* PtFeO2, (11-20)-oriented film, about 8 Å thick (on the ordered crystal's own axes): BEEF-vdW calculated energy gap 0.00 eV
* ZnInAlTe4 (space group No. 82), Pb on the In site, 1 in 8: PBEsol energy of substitution 0.99 eV
* Na2TlInS4 (space group No. 10), Hg on the Tl site, 1 in 4: r²SCAN+D3(BJ) energy of substitution 1.21 eV
* K2YSbTe4 (space group No. 10), Bi on the Te site (next to 2 Sb and 1 Y), 1 in 16: LDA M_tot per cell 0.986 μB, max. atomic spin moment ms 0.252 μB
* TiTa6W5(0 0 1) slab (space group No. 71), 20.5 Å film: HSE06 vacuum work function 4.96 eV
* Ca2Sn2AsP (space group P4mm), (110) surface, 5.9 Å film: WC (remark: doubtful: it includes the strain energy of another functional's geometry) γ_surf 0.52 J/m²
* ZrGaSe (space group No. 129), neutral Se-on-Ga antisite defect, 24-atom cell, from the pure elements: r²SCAN-L (remark: doubtful: it includes the strain energy of another functional's geometry) energy of formation -1.31 eV
* platinum(II) sulfide (PtS) (space group No. 84), Ca on the Pt site (site 3 of 3), 6.25% Ca: r²SCANh calculated max. energy gap near EF 1.205 eV, calculated E_LUMO − E_HOMO 1.205 eV; vs lab value: PtS (tetragonal, B17, P42/mmc): band gap 0.64 eV (polycrystal, thermal gap, p-type)
* Ca2AgIn (space group Fm-3m), neutral Ag-on-In antisite, 32-atom cell: HSE06 D(E) averaged from about 0.4 eV below to about 0.4 eV above EF 0.497 states/eV per atom
* RuCo5Cu2 (space group No. 71): r2SCAN net magnetization 1.35 Bohr magnetons per atom
* La2ScZn (space group P4mm), (110) surface, 10.0 Å film: HSE06 D(E) averaged from about 0.2 eV below to about 0.2 eV above EF 0.895 states/eV per atom
* CaZrIr2 (space group P4/mmm), (110) surface, 4.5 Å film: HSE06 vacuum work function 3.52 eV
* VOBr2I (space group No. 12): rev-vdW-DF2 volume 24.5 Å³ per atom
* LiNbO3-type magnesium titanate (space group No. 161), Ir on the Mg site, 1 in 8: r2SCAN lattice parameter along the a axis 5.069 angstrom, lattice parameter c 13.81 angstrom, mean dopant–neighbour distance over the 6 closest atoms 2.071 angstrom, ΔV/V (per-atom volumes) 0.508 %
* Au3SnP7 (space group No. 11), Al on the Sn site, 1 in 4: HSE06 energy of substitution -0.77 eV
* Mg2Hf2Ti(1 1 0) slab (space group No. 139), 4.2 Å film: r2SCAN γ_surf 1.44 J/m²
* LiNbO2 (space group P63/mmc): PBEsol+DMFT maximum long-time d-shell magnetic moment in the paramagnetic phase 0.013 μB, max. instantaneous d moment 1.512 μB
* Ba7SrPb2Te10 (space group No. 38): PBEsol electron effective mass m* 0.19 m₀
* Zn2SSe (space group Pmc21), neutral Se vacancy (site 2 of 2), 32-atom cell: HSE06 calculated max. energy gap near EF 2.425 eV, calculated E_LUMO − E_HOMO 2.425 eV
* Cs2MnCl4Br2 (space group No. 139): MACE-MPA-0 (machine-learned potential) B0 6 GPa
* SrRuOsO6 (space group No. 149), N on the O site, 2.78% N: PBEsol (remark: doubtful: the moment doesn't fit the electron count, so bands are partly filled on this k-mesh) M_tot per cell 0.777 μB, max. atomic spin moment ms 0.795 μB
* Ti2Pd3Te8Se2 (space group No. 156): v2-sregTM D(E) averaged from about 0.4 eV below to about 0.4 eV above EF 0.595 states/eV per atom
* ZnAl2O4 spinel (space group Fd-3m), Ni substituting for Al, 1 in 16: r2SCAN (remark: doubtful: the run may have ended in a false, metastable or unconverged electronic or spin state) calculated E_LUMO − E_HOMO 0.000 eV
* Fe5Si2Ge (space group No. 139): MACE-MPA-0 (machine-learned potential) B0 221 GPa
* NiInSn (space group F-43m): r2SCAN density ρ 8.287 g/cm³, nearest-neighbor distance averaged over all atoms 2.669 angstrom, average bond length from Sn to its 4 closest atoms 2.669 angstrom, average bond length from In to its 4 closest atoms 2.669 angstrom
* InSnSb (space group No. 186), Mg on the In site, 12.5% Mg: HSE06 D(E) averaged from about 0.4 eV below to about 0.4 eV above EF 0.316 states/eV per atom
* SrSnF6 (space group No. 225): PBEsol electron effective mass m* 0.73 m₀
* β1-Cu3Al, Rh on the Cu site (next to 8 Cu), 1 in 24: r2SCAN D(E) averaged from about 0.4 eV below to about 0.4 eV above EF 0.255 states/eV per atom
* Zn3HgSe4 (space group Cm): MACE-MPA-0 (machine-learned potential) transverse wave speed cT in a polycrystalline solid 1.854 km/s, Debye temperature from elastic constants 210.5 K
* Zr3RuFe2 (space group No. 123): BEEF-vdW D(E) averaged from about 0.4 eV below to about 0.4 eV above EF 0.537 states/eV per atom, spin polarisation near the Fermi level 23.68 %, max. atomic spin moment ms 0.383 μB
* PtV2Te6, As on the Te site (next to 1 Pt and 2 V) in a sheet, 1 in 18: r2SCAN D(E) averaged from about 0.4 eV below to about 0.4 eV above EF 0.454 states/eV per atom, spin polarisation near the Fermi level 31.01 %, max. atomic spin moment ms 1.859 μB
* D022 titanium trialuminide, vanadium on the Al site (site 2 of 2), 1 in 27: HSE06 energy of substitution 1.21 eV